crystal  space group  system  functional  remark  result
cubic Ni₂AlO₄  Fd3̄m, No. 227  -  r2SCAN  the magnetic order is undecided  max. atomic moment 1.34 μB; saturation magnetic polarisation J_s 0.53 T; unsigned degree of spin polarisation at E_F 100 %; energy advantage of parallel spin alignment over the best alternative arrangement 3 meV per magnetic atom
tetragonal Tc₉Al₁₀Ge₈  I4mm, No. 107  point defect Hᵢ  r2SCAN  -  H–host binding energy for a single guest atom 0.02 eV; ΔV on adding one H atom 2.9 Å3; change in total cell magnetisation on addition of one hydrogen atom 0.00 μB
trigonal Ta₂Pt₂C  P3̄m1, No. 164  -  r2SCAN  -  enthalpy of formation -0.6 eV/atom
monoclinic Sn(SO₄)F₂  P2₁/c, No. 14  -  r2SCAN+rVV10  -  electron band mass 0.56 mₑ
trigonal La₃Al₂Se₇  P3, No. 143  point defect V(Se)  r2SCAN+rVV10, against HSE06's band edges  -  donor transition level below the conduction band minimum 1.31 eV; acceptor energy level E_A measured from the top of the valence band 1.52 eV; ionisation energy of the defect's deepest level with respect to the closer band edge 0.69 eV
orthorhombic PbUO₄(1 0 0) surface  Pbcm, No. 57  -  HSE06, as a correction to r2SCAN+rVV10  -  HSE06-calculated ionization energy (IE) 5.26 eV; E_vac − E_CBM (HSE06, most stable face) 2.13 eV
BiIn2O5  C2/c  -  r2SCAN  the magnetic order is undecided  max. atomic moment 0.10 μB; saturation magnetic polarisation J_s 0.05 T; unsigned degree of spin polarisation at E_F 29 %; energy advantage of parallel spin alignment over the best alternative arrangement 0.0 meV per magnetic atom
cubic Cs₃YF₆  Ia3̄, No. 206  -  r2SCAN+rVV10  -  D_calc 3.98 g/cm3; signed distance to the hull of all other phases (positive above) 63 meV/atom; cohesive energy of the solid 4.76 eV/atom
orthorhombic Ce₅Cu₂Th₂O₁₆  Fddd, No. 70  -  r2SCAN+U  -  incompressibility 177 GPa
Sc2HfAl2C4  R-3m  -  r2SCAN  -  D_calc 5.65 g/cm3; signed distance to the hull of all other phases (positive above) 3 meV/atom; cohesive energy of the solid 6.49 eV/atom; Fermi-level density of states 0.12 per eV per atom
Zn4In3Ga3As6Te4  P1  -  r2SCAN+rVV10  -  rigidity modulus 31 GPa; Young modulus 79 GPa
orthorhombic Y₂AlO₄I  Pbcm, No. 57  -  r2SCAN+rVV10  -  enthalpy of formation -3.3 eV/atom
monoclinic TaNi₄IrCuTe₂  C2/m, No. 12  -  r2SCAN  -  magnetic moment 0.0 Bohr magnetons per atom
L10 NiCu  -  -  r2SCAN  -  enthalpy of formation 0.1 eV/atom
monoclinic Pt₂Ge₅(2 0 1̄) surface  C2/c, No. 15  -  r2SCAN  -  surface formation energy 0.6 J/m^2
monoclinic Ga₄NbO₈  C2/m, No. 12  -  HSE06  -  calculated band gap 1.5 eV